First-principles data

compound; space group; case; functional; remark; result
bare NiSi (010) substrate (Pnma axes, b < a, c); -; Cl atom (bonded to Si of the surface) of reacted SiMe2Cl2 (split into C2H6ClSi (on Ni and Si) and Cl (on Si)), coverage 0.89 per nm²; r²SCAN on r²SCAN+rVV10 geometries; "the thin slab distorts; the surface is metastable, as it has a lower form; other products may be lower"; "ground-state partial charge on Cl from Bader analysis -0.78 e; q_Bader(Cl) with the core hole (hole charge included) -0.09 e; core-hole-induced increase in the adsorbate's Bader electron count (overestimates CT) 0.45"
amorphous Al2O3 with 7.2 OH per nm²; -; "Cl atom (bonded to Nb; one of 5 alike) of intact adsorbed NbCl5, coverage 0.90 per nm²"; r²SCAN on r²SCAN+rVV10 geometries; "one small patch, and a learned potential made the glass; the surface is metastable, as it has a lower form"; "ground-state partial charge on Cl from Bader analysis -0.51 e; q_Bader(Cl) with the core hole (hole charge included) 0.09 e; core-hole-induced increase in the adsorbate's Bader electron count (overestimates CT) 0.14; initial-state Cl 2p3/2 CLS range over like atoms (max − min) 0.39 eV"
bare Ru(0001); -; "Cl atom (in ClGa; bonded to Ga) of reacted GaCl3 (split into ClGa (on Ru) and 2 × Cl (on Ru)), coverage 0.99 per nm²"; r²SCAN on r²SCAN+rVV10 geometries; "other products may be lower; a charge-transfer final state, so the main line may lie higher"; "q_Bader(Cl) with the core hole (hole charge included) 0.05 e; core-hole-induced increase in the adsorbate's Bader electron count (overestimates CT) 0.82"
bare Cu(111) slab; -; "Cl atom (in CCl2; bonded to C, and to Cu of the surface; one of 2 alike) of reacted CCl4 (split into CCl2 (on Cu) and 2 × Cl (on Cu)), coverage 1.14 per nm²"; r²SCAN on r²SCAN+rVV10 geometries; other products may be lower; "ground-state partial charge on Cl from Bader analysis -0.20 e; q_Bader(Cl) with the core hole (hole charge included) 0.11 e; core-hole-induced increase in the adsorbate's Bader electron count (overestimates CT) 0.84"
pristine β-Si3N4(0001); -; "Cl atom (bonded to B, and to Si of the surface; one of 3 alike) of intact adsorbed BCl3, coverage 0.67 per nm²"; r²SCAN on r²SCAN+rVV10 geometries; "the surface is metastable, as it has a lower form; at best metastable, as a reacted form is lower"; "ground-state partial charge on Cl from Bader analysis -0.67 e; q_Bader(Cl) with the core hole (hole charge included) 0.01 e; core-hole-induced increase in the adsorbate's Bader electron count (overestimates CT) 0.23"
hydroxylated β-Ga2O3(010) (5.8 terminal OH/nm², 5.8 bridging OH/nm²); -; "Cl atom (in Cl3Hf; bonded to Hf; one of 2 alike) of the adsorbed product of the step O-H* + HfCl4 → O-HfCl3* + HCl, coverage 0.73 per nm²"; r²SCAN on r²SCAN+rVV10 geometries; the product may have lower forms; "ground-state partial charge on Cl from Bader analysis -0.66 e; q_Bader(Cl) with the core hole (hole charge included) 0.09 e; core-hole-induced increase in the adsorbate's Bader electron count (overestimates CT) 0.20"
rhodium aluminide; Pm-3m, cubic; Cl interstitial (Cl_i), most stable site, Cl next to 2 Al and 4 Rh; r2SCAN; -; "Cl Bader charge -1.01 e; Cl Bader volume 14.4 Å^3"
Si(110):H with a single H on every topmost Si atom; -; "Cl atom (in Cl2HMoO2; bonded to Mo; one of 2 alike) of reacted MoO2Cl2 (turned into Cl2HMoO2 (with H from the slab, on Si)), coverage 0.80 per nm²"; r²SCAN on r²SCAN+rVV10 geometries; other products may be lower; "ground-state partial charge on Cl from Bader analysis -0.47 e; initial-state Cl 2p3/2 CLS range over like atoms (max − min) 0.06 eV"